With r2SCAN+rVV10, we obtain for defect chalcopyrite ZnAl2Se4(100) covered by tetragonal MoO2(001) (remark: this method failed a lab check: work of separation) a work per unit area to separate the interface into two free surfaces of 0.289 J m-2. With r²SCAN, we obtain for the (110) surface of orthorhombic barium selenate (BaSeO4) (Pnma) a specific surface energy of 0.5 J m-2. With r2SCAN+rVV10 with HSE06 band edges, we obtain for the hexagonal BaAgSb(0001)/hexagonal K3P(0001) interface a barrier height for holes going from the film to the substrate of 0.793 eV and a barrier height for electrons going from the substrate to the film of 0.275 eV. Calculations on the antifluorite Na2O(110)/orthorhombic CaTiO3(001) interface with r2SCAN+rVV10 with HSE06 band edges yield a barrier height for holes going from the film to the substrate of -0.260 eV and a barrier height for electrons going from the substrate to the film of -0.595 eV. Calculations on NaCl-type NaI(100) covered by orthorhombic CuTe(001) with r2SCAN+rVV10 yield a minimum interfacial distance of 4.02 Å and a potential step due to the interface dipole of -0.0831 eV. Calculations on cubic ZrRu(100) covered by bct In(110), coincidence cell 4 with r2SCAN+rVV10 yield a work per unit area to separate the interface into two free surfaces of 3.65 J m-2, a minimum interfacial distance of 2.84 Å and a contact potential of -0.215 eV. With r2SCAN+rVV10, we obtain for tetragonal ZrH2(101) covered by tetragonal W2B(101) a work per unit area to separate the interface into two free surfaces of 3.82 J m-2, a minimum interfacial distance of 1.86 Å and a contact potential of 0.606 eV. Calculations on GaAs(001) with a TiSi overlayer with r2SCAN with HSE06 band edges (remark: this method failed a lab check: a barrier's change between two contacts on one III–V crystal; this method failed a lab check: a barrier's change between two nitrides or other such compounds on Si or Ge) yield a φBn of 0.615 eV and a φBp of 0.610 eV. With dielectric-dependent PBE0, we obtain for a-Al0.8Hf0.2O1.6/4H-SiC (remark: a learned potential made the glass) a calculated electronic band gap of the insulating layer of 7.08 eV. With r2SCAN+rVV10, we obtain for R-3 Y6WO12(10-11) on P63/mmc BN(0001) a work per unit area to separate the interface into two free surfaces of 0.826 J m-2, a minimum interfacial distance of 1.49 Å and a potential step due to the interface dipole of -1.41 eV. Calculations on an In2Se3-oct/InSe heterobilayer with r2SCAN+rVV10 with HSE06 band edges (remark: this method failed a lab check: barrier for holes) yield a barrier height for holes going from the bottom layer to the top layer of 0.330 eV. With r2SCAN+rVV10, we obtain for antiferroelectric PbZrO3(100) covered by face-centered cubic Al(110), coincidence cell 4 (remark: this method failed a lab check: work of separation) a work per unit area to separate the interface into two free surfaces of 0.791 J m-2.